CaRhB (P4/nmm) / r2SCAN+rVV10 / hyperbolic window width: 0.00 eV / average imaginary part of the interband relative permittivity (800–2500 nm): 32
rhombohedral CaMg₃Zn₈ (R3m, #160) / r²SCAN / hyperbolic window width: 0.00 eV / average imaginary part of the interband relative permittivity (800–2500 nm): 73
tetragonal MgHfZr (P4/nmm, #129) / r²SCAN / hyperbolic window width: 0.00 eV / average imaginary part of the interband relative permittivity (800–2500 nm): 44
monoclinic Ca₄Al₂Sn₅ (P2/m, #10) / r²SCAN / hyperbolic window width: 0.00 eV / average imaginary part of the interband relative permittivity (800–2500 nm): 27
Mg7Ga5Sn (Imm2) / r²SCAN / hyperbolic window width: 0.00 eV / average imaginary part of the interband relative permittivity (800–2500 nm): 92
orthorhombic Sc₂AuZn₃ (Pmm2, #25) / r²SCAN / hyperbolic window width: 0.00 eV / average imaginary part of the interband relative permittivity (800–2500 nm): 36
monoclinic Ca₈Pt₂Sn (C2/m, #12) / r²SCAN / hyperbolic window width: 0.00 eV / average imaginary part of the interband relative permittivity (800–2500 nm): 29
hexagonal Sc₃Ga₄Ge₂ (P6̄2m, #189) / r²SCAN / hyperbolic window width: 0.00 eV / average imaginary part of the interband relative permittivity (800–2500 nm): 44
orthorhombic YNiRh₂Si₂ (Imma, #74) / r²SCAN / hyperbolic window width: 0.00 eV / average imaginary part of the interband relative permittivity (800–2500 nm): 28
monoclinic La₃PtIn (C2/m, #12) / r²SCAN / hyperbolic window width: 0.00 eV / average imaginary part of the interband relative permittivity (800–2500 nm): 38
hexagonal CaMg₆Zr (P6̄m2, #187) / r²SCAN / hyperbolic window width: 0.00 eV / average imaginary part of the interband relative permittivity (800–2500 nm): 43
tetragonal CaSc (P4/nmm, #129) / r²SCAN / hyperbolic window width: 0.00 eV / average imaginary part of the interband relative permittivity (800–2500 nm): 35